Relaxed structures from a DFT study of Nb on Ga's site in GaP (F-43m)

They can include metastable forms and reference structures, such as a clean host or a free molecule. Learned potentials proposed many of the starting structures, and made any amorphous part.

A periodic cell (Ga127NbP128, net moment 2 μB), relaxed in r2SCAN:
256
Lattice="-10.9039 10.9039 10.9039 10.9039 -10.9039 10.9039 10.9039 10.9039 -10.9039" pbc="T T T"
Ga 10.903 8.154 -8.154
Ga 8.154 10.904 -8.154
P 6.815 6.816 -6.815
P 12.27 6.799 -6.798
P 9.539 9.54 -6.811
P 6.798 12.271 -6.798
Ga 5.452 5.453 -5.453
Ga 10.902 5.442 -5.442
Ga 8.177 8.178 -5.45
Ga 5.441 10.903 -5.442
P 6.817 4.091 -4.09
P 12.267 4.083 -4.083
P 4.09 6.817 -4.09
P 9.54 6.814 -4.087
P 6.813 9.541 -4.087
P 4.082 12.267 -4.083
Ga 5.456 2.728 -2.728
Ga 10.903 2.723 -2.722
Ga 16.353 2.727 -2.726
Ga 2.727 5.456 -2.727
Ga 8.178 5.452 -2.725
Ga 13.628 5.452 -2.724
Ga 5.452 8.179 -2.725
Ga 10.903 8.178 -2.726
Ga 2.722 10.903 -2.722
Ga 8.177 10.904 -2.726
Ga 5.451 13.629 -2.724
Ga 2.726 16.354 -2.726
P 1.41 1.41 -1.411
P 6.814 1.363 -1.363
P 12.267 1.362 -1.361
P 17.715 1.365 -1.364
P 4.104 4.105 -1.366
P 9.54 4.088 -1.362
P 14.991 4.09 -1.363
P 1.362 6.815 -1.363
P 6.82 6.82 -1.363
P 12.265 6.816 -1.363
P 4.088 9.541 -1.362
P 9.542 9.542 -1.363
P 1.361 12.268 -1.361
P 6.815 12.266 -1.362
P 4.089 14.991 -1.363
P 1.364 17.716 -1.364
Nb 0 0 0.001
Ga 5.452 0 0
Ga 10.903 0 0
Ga 16.355 0 0
Ga 2.749 2.749 0.001
Ga 8.177 2.726 0
Ga 13.629 2.726 0
Ga -0.001 5.452 0
Ga 5.461 5.462 0.002
Ga 10.903 5.452 0
Ga 2.725 8.177 0
Ga 8.181 8.181 0.001
Ga -0.001 10.904 0
Ga 5.451 10.904 0
Ga 2.726 13.63 0
Ga -0.001 16.356 0
P 1.41 -1.411 1.411
P 6.814 -1.363 1.363
P 12.267 -1.361 1.362
P 17.715 -1.364 1.365
P -1.411 1.411 1.411
P 4.091 1.364 1.364
P 9.539 1.361 1.362
P 14.992 1.363 1.363
P 1.364 4.092 1.364
P 6.815 4.09 1.363
P 12.266 4.088 1.363
P -1.364 6.815 1.363
P 4.089 6.816 1.363
P 9.541 6.815 1.363
P 1.361 9.54 1.362
P 6.815 9.541 1.363
P -1.362 12.268 1.362
P 4.088 12.267 1.363
P 1.363 14.993 1.363
P -1.365 17.716 1.365
Ga 5.456 -2.728 2.728
Ga 10.903 -2.722 2.723
Ga 16.353 -2.726 2.727
Ga 2.749 0 2.75
Ga 8.177 0 2.726
Ga 13.629 0 2.726
Ga 0 2.75 2.75
Ga 5.453 2.726 2.727
Ga 10.904 2.722 2.723
Ga 16.351 2.728 2.728
Ga -2.728 5.456 2.728
Ga 2.726 5.454 2.727
Ga 8.178 5.452 2.725
Ga 13.628 5.452 2.725
Ga -0.001 8.178 2.726
Ga 5.451 8.179 2.725
Ga 10.903 8.178 2.726
Ga -2.723 10.904 2.723
Ga 2.722 10.904 2.723
Ga 8.177 10.904 2.726
Ga 0 13.63 2.726
Ga 5.452 13.628 2.725
Ga -2.727 16.354 2.727
Ga 2.727 16.351 2.728
P 6.817 -4.091 4.091
P 12.267 -4.083 4.084
P 4.105 -1.367 4.105
P 9.54 -1.362 4.089
P 14.991 -1.363 4.09
P 1.363 1.364 4.092
P 6.815 1.363 4.09
P 12.266 1.362 4.089
P -1.367 4.105 4.106
P 4.088 4.088 4.089
P 9.54 4.083 4.084
P 14.99 4.091 4.091
P -4.091 6.818 4.091
P 1.362 6.816 4.09
P 6.813 6.813 4.087
P 12.266 6.814 4.088
P -1.363 9.541 4.089
P 4.083 9.54 4.084
P 9.54 9.541 4.089
P -4.084 12.267 4.083
P 1.362 12.267 4.089
P 6.814 12.267 4.088
P -1.363 14.992 4.09
P 4.09 14.99 4.091
Ga 10.902 -5.442 5.442
Ga 10.905 5.442 5.442
Ga 8.176 8.176 5.448
Ga -5.442 10.903 5.442
Ga 5.442 10.905 5.442
Ga 5.452 -5.453 5.453
Ga 2.727 -2.728 5.457
Ga 8.178 -2.725 5.453
Ga 13.628 -2.725 5.452
Ga -0.001 0 5.453
Ga 5.461 0.001 5.462
Ga 10.903 0 5.452
Ga -2.728 2.728 5.457
Ga 2.726 2.726 5.454
Ga 8.178 2.725 5.452
Ga 13.628 2.725 5.453
Ga -5.453 5.453 5.453
Ga 0.001 5.462 5.462
Ga 5.45 5.451 5.451
Ga -2.725 8.179 5.452
Ga 2.724 8.179 5.452
Ga 0 10.904 5.452
Ga -2.725 13.629 5.452
Ga 2.725 13.629 5.453
P 6.815 -6.815 6.816
P 12.27 -6.799 6.799
P 4.09 -4.091 6.818
P 9.54 -4.088 6.814
P 1.362 -1.363 6.815
P 6.82 -1.363 6.821
P 12.266 -1.363 6.816
P -1.364 1.363 6.815
P 4.089 1.363 6.816
P 9.541 1.363 6.816
P -4.091 4.091 6.818
P 1.362 4.09 6.816
P 6.813 4.087 6.814
P 12.266 4.088 6.814
P -6.816 6.815 6.816
P -1.364 6.821 6.821
P 4.086 6.813 6.814
P 9.537 6.799 6.799
P -4.088 9.541 6.814
P 1.362 9.542 6.816
P 6.798 9.537 6.799
P -6.799 12.27 6.799
P -1.363 12.266 6.816
P 4.087 12.267 6.814
Ga 10.903 -8.154 8.155
Ga 8.177 -5.45 8.178
Ga 5.452 -2.725 8.179
Ga 10.903 -2.726 8.178
Ga 2.725 0 8.178
Ga 8.181 0 8.182
Ga -0.001 2.726 8.178
Ga 5.451 2.725 8.179
Ga 10.903 2.726 8.178
Ga 8.176 5.448 8.176
Ga -2.725 5.452 8.179
Ga 2.724 5.452 8.179
Ga -5.45 8.177 8.178
Ga 0 8.181 8.182
Ga 5.447 8.176 8.176
Ga 10.904 8.154 8.155
Ga -8.155 10.903 8.154
Ga -2.727 10.904 8.178
Ga 2.726 10.904 8.178
Ga 8.154 10.904 8.155
P 9.539 -6.812 9.54
P 6.813 -4.088 9.541
P 4.088 -1.362 9.541
P 9.542 -1.364 9.543
P 1.361 1.362 9.54
P 6.815 1.363 9.542
P -1.363 4.088 9.541
P 4.083 4.084 9.541
P 9.54 4.089 9.541
P -4.088 6.814 9.541
P 1.362 6.816 9.542
P 6.798 6.799 9.538
P -6.812 9.539 9.54
P -1.364 9.542 9.543
P 4.088 9.541 9.541
P 9.493 9.493 9.493
Ga 8.154 -8.154 10.904
Ga 5.441 -5.442 10.903
Ga 2.722 -2.722 10.904
Ga 8.177 -2.726 10.904
Ga -0.001 0 10.904
Ga 5.451 0 10.904
Ga -2.723 2.722 10.904
Ga 2.722 2.723 10.904
Ga 8.177 2.726 10.904
Ga -5.442 5.442 10.903
Ga 5.442 5.442 10.905
Ga 0 5.452 10.904
Ga -8.155 8.154 10.904
Ga -2.727 8.178 10.904
Ga 2.726 8.178 10.904
Ga 8.154 8.155 10.904
P 6.798 -6.798 12.271
P 4.083 -4.083 12.267
P 1.361 -1.361 12.268
P 6.815 -1.363 12.266
P -1.362 1.361 12.268
P 4.088 1.363 12.267
P -4.084 4.083 12.268
P 1.362 4.088 12.267
P 6.813 4.088 12.267
P -6.799 6.798 12.271
P -1.363 6.815 12.266
P 4.087 6.814 12.267
Ga 5.451 -2.725 13.629
Ga 2.726 0 13.63
Ga 0 2.726 13.63
Ga 5.452 2.725 13.629
Ga -2.725 5.451 13.629
Ga 2.725 5.452 13.629
P 4.089 -1.363 14.992
P 1.363 1.363 14.993
P -1.363 4.09 14.992
P 4.09 4.091 14.99
Ga 2.726 -2.726 16.354
Ga 0 0 16.356
Ga -2.727 2.726 16.354
Ga 2.727 2.728 16.351
P 1.364 -1.365 17.716
P -1.365 1.364 17.716

A periodic cell (Ga127NbP128, charge -1, net moment 1 μB), relaxed in r2SCAN:
256
Lattice="-10.9039 10.9039 10.9039 10.9039 -10.9039 10.9039 10.9039 10.9039 -10.9039" pbc="T T T"
Ga 10.923 8.167 -8.158
Ga 8.166 10.924 -8.158
P 6.816 6.817 -6.815
P 12.268 6.797 -6.788
P 9.539 9.54 -6.81
P 6.796 12.27 -6.788
Ga 5.454 5.455 -5.455
Ga 8.181 8.182 -5.453
Ga 10.905 5.441 -5.438
Ga 5.44 10.906 -5.438
P 6.815 4.09 -4.09
P 12.266 4.079 -4.079
P 4.089 6.816 -4.09
P 9.539 6.813 -4.086
P 6.812 9.54 -4.086
P 4.078 12.267 -4.079
Ga 10.903 2.719 -2.72
Ga 13.631 5.447 -2.722
Ga 8.177 5.451 -2.725
Ga 5.45 8.179 -2.725
Ga 10.903 8.177 -2.726
Ga 2.718 10.904 -2.72
Ga 8.176 10.904 -2.726
Ga 5.446 13.632 -2.722
P 1.396 1.397 -1.39
P 6.808 1.362 -1.363
P 12.268 1.359 -1.36
P 4.097 4.099 -1.364
P 9.538 4.086 -1.361
P 14.995 4.086 -1.362
P 6.817 6.818 -1.362
P 12.266 6.813 -1.362
P 4.085 9.54 -1.361
P 9.54 9.542 -1.363
P 1.358 12.269 -1.36
P 6.812 12.267 -1.362
P 4.085 14.996 -1.362
Nb -0.001 0 0.001
Ga 5.439 0 0
Ga 10.903 0 0.001
Ga 16.366 0 0.001
Ga 2.735 2.736 -0.002
Ga 8.172 2.723 -0.001
Ga 13.634 2.723 0.002
Ga -0.001 5.441 0.001
Ga 10.903 5.449 0
Ga 5.455 5.456 -0.001
Ga 2.722 8.173 -0.001
Ga 8.179 8.18 0
Ga -0.001 10.904 0
Ga 5.448 10.904 0
Ga 2.722 13.635 0.002
Ga -0.001 16.367 0.001
P 6.809 -1.362 1.364
P 12.268 -1.36 1.361
P 17.723 -1.36 1.368
P 4.083 1.36 1.368
P 9.537 1.359 1.361
P 14.997 1.362 1.364
P 1.359 4.084 1.368
P 6.811 4.086 1.363
P 12.267 4.086 1.362
P -1.363 6.81 1.364
P 4.085 6.812 1.363
P 9.54 6.813 1.363
P 1.358 9.538 1.361
P 6.812 9.541 1.363
P -1.361 12.269 1.361
P 4.085 12.268 1.362
P 1.36 14.998 1.364
P -1.361 17.724 1.368
Ga 5.449 -2.726 2.732
Ga 10.903 -2.72 2.721
Ga 16.361 -2.719 2.724
Ga 2.736 -0.02 2.746
Ga 8.172 -0.001 2.727
Ga 13.633 0.001 2.727
Ga -0.021 2.737 2.746
Ga 5.444 2.719 2.724
Ga 10.902 2.719 2.72
Ga 16.357 2.726 2.732
Ga -2.727 5.45 2.732
Ga 2.717 5.445 2.724
Ga 8.174 5.447 2.722
Ga 13.628 5.451 2.726
Ga -0.002 8.174 2.727
Ga 5.446 8.175 2.722
Ga 10.902 8.177 2.727
Ga -2.721 10.904 2.721
Ga 2.718 10.903 2.721
Ga 8.176 10.903 2.727
Ga 0 13.634 2.727
Ga 5.45 13.629 2.726
Ga -2.72 16.362 2.724
Ga 2.725 16.358 2.732
P 6.815 -4.09 4.091
P 12.266 -4.08 4.08
P 4.105 -1.366 4.116
P 9.539 -1.362 4.088
P 14.992 -1.362 4.092
P 1.363 1.364 4.094
P 6.813 1.362 4.092
P 12.266 1.362 4.088
P -1.367 4.106 4.116
P 4.085 4.086 4.089
P 9.539 4.079 4.08
P 14.99 4.09 4.091
P -4.091 6.816 4.091
P 1.361 6.814 4.092
P 6.81 6.811 4.083
P 12.267 6.813 4.087
P -1.363 9.54 4.088
P 4.078 9.54 4.08
P 9.54 9.541 4.088
P -4.081 12.267 4.08
P 1.361 12.267 4.088
P 6.812 12.268 4.087
P -1.363 14.993 4.092
P 4.089 14.991 4.091
Ga -0.001 0 5.449
Ga 5.447 5.449 5.449
Ga 10.9 5.441 5.439
Ga 8.172 8.173 5.443
Ga 5.44 10.901 5.439
Ga 5.454 -5.455 5.456
Ga 2.729 -2.73 5.461
Ga 8.178 -2.727 5.454
Ga 13.629 -2.724 5.451
Ga 5.461 -0.002 5.466
Ga 10.903 0 5.452
Ga -2.732 2.73 5.461
Ga 2.72 2.721 5.45
Ga 8.176 2.724 5.451
Ga 13.627 2.727 5.454
Ga -5.456 5.455 5.456
Ga -0.004 5.463 5.466
Ga -2.728 8.18 5.454
Ga 2.723 8.177 5.451
Ga -0.001 10.904 5.453
Ga -2.725 13.63 5.451
Ga 2.725 13.628 5.454
P 6.816 -6.818 6.816
P 4.092 -4.093 6.822
P 9.54 -4.09 6.813
P 1.362 -1.363 6.817
P 6.823 -1.364 6.825
P 12.265 -1.364 6.816
P -1.364 1.363 6.817
P 4.089 1.364 6.818
P 9.541 1.364 6.816
P -4.094 4.093 6.822
P 1.363 4.091 6.818
P 6.813 4.087 6.814
P 12.265 4.09 6.813
P -1.365 6.824 6.825
P 4.086 6.814 6.814
P 9.537 6.797 6.789
P -4.091 9.541 6.813
P 1.362 9.542 6.817
P 6.796 9.538 6.789
P -1.365 12.266 6.816
P 4.089 12.266 6.813
Ga 8.184 -5.459 8.181
Ga 13.629 -5.454 8.173
Ga 5.455 -2.728 8.182
Ga 10.904 -2.73 8.178
Ga 2.726 -0.001 8.178
Ga 8.183 -0.001 8.184
Ga -0.002 2.727 8.178
Ga 5.451 2.725 8.179
Ga 10.902 2.73 8.178
Ga -2.73 5.456 8.182
Ga 2.724 5.452 8.179
Ga 8.177 5.454 8.173
Ga 13.621 5.458 8.181
Ga -5.46 8.185 8.181
Ga -0.002 8.184 8.184
Ga 5.453 8.178 8.173
Ga 10.883 8.167 8.159
Ga -2.731 10.905 8.178
Ga 2.729 10.903 8.178
Ga 8.166 10.884 8.159
Ga -5.455 13.63 8.173
Ga 5.457 13.622 8.181
P 9.543 -6.82 9.537
P 6.817 -4.092 9.542
P 12.264 -4.094 9.541
P 4.089 -1.363 9.542
P 9.543 -1.366 9.544
P 1.361 1.362 9.541
P 6.817 1.364 9.543
P -1.364 4.09 9.542
P 4.084 4.085 9.542
P 9.541 4.094 9.541
P -4.093 6.818 9.542
P 1.363 6.818 9.543
P 6.804 6.805 9.54
P 12.262 6.82 9.537
P -6.821 9.544 9.537
P -1.367 9.544 9.544
P 4.093 9.542 9.541
P 9.505 9.506 9.514
P 6.819 12.263 9.537
Ga 8.167 -8.168 10.906
Ga 5.447 -5.448 10.906
Ga 2.723 -2.724 10.904
Ga 8.179 -2.731 10.906
Ga -0.001 0 10.904
Ga 5.453 0 10.904
Ga -2.725 2.724 10.904
Ga 2.723 2.724 10.904
Ga 8.18 2.731 10.903
Ga -5.449 5.448 10.906
Ga 5.447 5.448 10.903
Ga -0.001 5.454 10.904
Ga -8.169 8.168 10.906
Ga -2.732 8.181 10.906
Ga 2.73 8.181 10.903
Ga 8.167 8.167 10.902
P 9.505 -9.507 12.295
P 6.804 -6.805 12.269
P 4.084 -4.086 12.266
P 1.361 -1.362 12.268
P 6.817 -1.364 12.266
P -1.363 1.362 12.267
P 4.089 1.363 12.267
P -4.087 4.085 12.267
P 1.362 4.09 12.267
P 6.817 4.092 12.267
P -6.806 6.805 12.269
P -1.366 6.818 12.266
P 4.091 6.818 12.267
P -9.508 9.507 12.295
Ga 5.451 -2.725 13.63
Ga 2.726 0.001 13.631
Ga -0.001 2.727 13.631
Ga 5.455 2.728 13.626
Ga -2.726 5.452 13.63
Ga 2.727 5.456 13.626
P 4.089 -1.364 14.991
P 1.362 1.363 14.991
P -1.365 4.091 14.991
P 4.092 4.093 14.987
Ga 5.461 0.002 16.343
Ga 2.729 2.73 16.347
Ga 0.001 5.462 16.342
Ga 2.72 -2.722 16.358
Ga -0.001 0 16.359
Ga -2.723 2.721 16.358
P 4.085 -4.087 17.72
P 1.363 -1.364 17.715
P -1.365 1.364 17.715
P 4.105 1.366 17.693
P 1.365 4.106 17.693
Ga 2.735 0.02 19.063
Ga 0.019 2.737 19.062
